LiNiSSe (P3m1)
functional: DFT-PBEsol
a-axis lattice constant: 3.462 Å
lattice parameter c: 5.876 Å
ρ_calc: 4.810 g/cm^3
nearest-neighbor distance averaged over all atoms: 2.384 Å
separation of the closest pair of atoms: 2.312 Å

ordered AlAs0.5Sb0.5 (R3m), Ni substituting for Al (next to 1 As and 3 Sb), site fraction 1/14
functional: DFT-PBEsol
a-axis lattice constant: 4.113 Å
lattice parameter c: 20.85 Å
average distance from the dopant site to its 4 nearest neighbors: 2.407 Å
relative change in mean atomic volume: -2.284 %

In5P3Sb2 (Cm)
functional: DFT-r2SCAN
a-axis lattice constant: 14.41 Å
unit-cell edge length b: 4.359 Å
lattice parameter c: 10.69 Å
ρ_calc: 5.177 g/cm^3
nearest-neighbor distance averaged over all atoms: 2.614 Å
conventional unit-cell parameter β: 119.5 deg

H2CdO2 (P-3m1), under -1.6% of biaxial strain in the (0001) plane (on the ordered crystal's own axes)
functional: PBE+D3(BJ)
a-axis lattice constant: 3.496 Å
lattice parameter c: 4.659 Å
experimental value: unstrained H2CdO2 (brucite, P-3m1): a = 3.47 Å

BaIrAgIn2 (I4mm), Pd substituting for Ag, site fraction 1/5
functional: DFT-PBEsol
a-axis lattice constant: 4.532 Å
lattice parameter c: 11.75 Å
average distance from the dopant site to its 5 nearest neighbors: 2.742 Å
relative change in mean atomic volume: -0.943 %

trigonal Te (P3_221), substitutional Sb impurity, 3.7% Sb substitution
functional: PBE+D3(BJ)
a-axis lattice constant: 4.337 Å
lattice parameter c: 6.006 Å

ordered Ge0.25Si0.75O2 (P2/m), Bi substituting for Si (site 2 of 2), site fraction 1/12
functional: DFT-PBE
a-axis lattice constant: 4.368 Å
unit-cell edge length b: 2.802 Å
lattice parameter c: 8.722 Å
average distance from the dopant site to its 6 nearest neighbors: 2.134 Å
relative change in mean atomic volume: 5.206 %

CaHfO2F2 (R3m)
functional: DFT (LDA)
a-axis lattice constant: 3.657 Å
lattice parameter c: 18.04 Å
ρ_calc: 6.877 g/cm^3
nearest-neighbor distance averaged over all atoms: 2.123 Å
separation of the closest pair of atoms: 1.948 Å

Ag3Cu4Al3 (P3m1)
functional: DFT-r2SCAN
a-axis lattice constant: 2.801 Å
lattice parameter c: 21.21 Å

ordered Si0.5Ge0.25Sn0.25 (P-4m2), Ga substituting for Sn, biaxial ε∥ = +2% on (001), doping level 1/8
functional: DFT-PBEsol
a-axis lattice constant: 4.156 Å
lattice parameter c: 5.651 Å
average distance from the dopant site to its 4 nearest neighbors: 2.436 Å
relative change in mean atomic volume: -0.844 %

MoReS2Te2 (Imm2), As substituting for Te (next to 2 Mo and 1 Re), 25% As substitution
functional: DFT-r2SCAN
a-axis lattice constant: 7.082 Å
unit-cell edge length b: 7.373 Å
lattice parameter c: 9.998 Å
average distance from the dopant site to its 3 nearest neighbors: 2.654 Å
relative change in mean atomic volume: -1.954 %

CdHg2Te3 (Cm)
functional: DFT-PBEsol
a-axis lattice constant: 7.964 Å
unit-cell edge length b: 13.84 Å
lattice parameter c: 4.606 Å

GaAlNP (P3m1), O substituting for N, site fraction 1/9
functional: DFT-PBE
a-axis lattice constant: 3.519 Å
lattice parameter c: 5.834 Å
average distance from the dopant site to its 4 nearest neighbors: 2.157 Å
relative change in mean atomic volume: 1.209 %

CsRbLiInCl6 (F-43m)
functional: DFT-PBEsol
a-axis lattice constant: 10.16 Å

Ir2ZnSi2 (P-3m1)
functional: DFT-PBE
a-axis lattice constant: 4.001 Å
lattice parameter c: 5.495 Å

LiGaO2 (I4_1/amd)
functional: DFT-PBEsol
a-axis lattice constant: 4.044 Å
lattice parameter c: 8.515 Å
ρ_calc: 5.184 g/cm^3
nearest-neighbor distance averaged over all atoms: 1.970 Å
separation of the closest pair of atoms: 1.951 Å
experimental value: LiGaO2 (orthorhombic, class 2mm, Pna21): density = 4.19 g/cm³

ordered Cd0.5Zn0.5S0.5Se0.5 (R3m), Cl substituting for Se, site fraction 1/7
functional: DFT (LDA)
a-axis lattice constant: 4.033 Å
lattice parameter c: 19.75 Å
average distance from the dopant site to its 4 nearest neighbors: 2.615 Å
relative change in mean atomic volume: 1.556 %

LiNbO3-type LiTaO3
functional: DFT-r2SCAN
a-axis lattice constant: 5.137 Å
lattice parameter c: 13.82 Å
experimental value: a = 5.153, c = 13.755 Å (rhombohedral)

Fe3Co (Cmmm)
functional: DFT-PBEsol
a-axis lattice constant: 2.786 Å
unit-cell edge length b: 3.960 Å
lattice parameter c: 7.930 Å
ρ_calc: 8.597 g/cm^3
nearest-neighbor distance averaged over all atoms: 2.415 Å
separation of the closest pair of atoms: 2.413 Å

Na2Cu2TeO6 (C2/m), P substituting for O (4-fold site), 1 in 24
functional: DFT-r2SCAN
a-axis lattice constant: 5.863 Å
unit-cell edge length b: 8.713 Å
lattice parameter c: 6.039 Å
average distance from the dopant site to its 2 nearest neighbors: 2.225 Å
relative change in mean atomic volume: 3.783 %

Pt2SSe2Te (Pm)
functional: PBE+D3(BJ)
a-axis lattice constant: 4.851 Å
unit-cell edge length b: 3.790 Å
lattice parameter c: 6.577 Å
conventional unit-cell parameter β: 91.00 deg

ReFe3 (P63/mmc)
functional: DFT-PBEsol
a-axis lattice constant: 5.028 Å
lattice parameter c: 4.007 Å
ρ_calc: 13.39 g/cm^3
nearest-neighbor distance averaged over all atoms: 2.461 Å
separation of the closest pair of atoms: 2.450 Å

ordered Hg0.5Zn0.5S0.5Se0.5 (R3m)
functional: DFT-PBEsol
a-axis lattice constant: 4.069 Å
lattice parameter c: 19.96 Å
ρ_calc: 6.560 g/cm^3
nearest-neighbor distance averaged over all atoms: 2.404 Å
separation of the closest pair of atoms: 2.305 Å

ordered PtGe0.5Si0.5 (Pmn2_1)
functional: DFT-r2SCAN
a-axis lattice constant: 3.634 Å
unit-cell edge length b: 5.741 Å
lattice parameter c: 6.041 Å
ρ_calc: 12.94 g/cm^3
nearest-neighbor distance averaged over all atoms: 2.456 Å
separation of the closest pair of atoms: 2.418 Å

In2GaNAs2 (Imm2)
functional: DFT-PBE
a-axis lattice constant: 3.918 Å
unit-cell edge length b: 12.22 Å
lattice parameter c: 5.605 Å
ρ_calc: 5.731 g/cm^3
nearest-neighbor distance averaged over all atoms: 2.288 Å
separation of the closest pair of atoms: 2.182 Å

TiNiSn (I-4m2), under +0.75% of biaxial strain in the (001) plane
functional: DFT-PBE
a-axis lattice constant: 4.238 Å
lattice parameter c: 5.921 Å

PtTe (R-3m)
functional: rev-vdW-DF2
a-axis lattice constant: 3.986 Å
lattice parameter c: 20.22 Å
ρ_calc: 11.56 g/cm^3
nearest-neighbor distance averaged over all atoms: 2.621 Å
average layer spacing d_avg: 6.739 Å
experimental value: a = 3.963, c = 19.983 Å (ZrCl type, monoclinic structure described in idealised rhombohedral symmetry, hexagonal axes)

tetragonal CsHF2
functional: DFT-PBEsol
a-axis lattice constant: 6.103 Å
lattice parameter c: 7.693 Å
ρ_calc: 3.985 g/cm^3
nearest-neighbor distance averaged over all atoms: 1.627 Å
average distance between Cs and its 8 nearest neighbours: 3.062 Å
experimental value: a = 6.14, c = 7.84 Å (α, 313 K), density = 3.86 g/cm³ (tetragonal, 298 K)

Se (C2), biaxially strained by +2% in the (11-20) plane
functional: DFT-PBEsol
a-axis lattice constant: 7.172 Å
unit-cell edge length b: 3.943 Å
lattice parameter c: 5.238 Å

Nb3VC2N2 (P-6m2)
functional: DFT-PBE
a-axis lattice constant: 3.638 Å
lattice parameter c: 8.611 Å

FeCl3, two-dimensional crystal
functional: DFT-PBE
a-axis lattice constant: 6.194 Å
thickness d from the bottommost to the topmost atom: 2.724 Å

ordered In0.25Ga0.75N (P6_3mc), Al substituting for Ga, site fraction 1/12
functional: DFT-r2SCAN
a-axis lattice constant: 6.535 Å
lattice parameter c: 5.306 Å
average distance from the dopant site to its 4 nearest neighbors: 1.910 Å
relative change in mean atomic volume: -0.537 %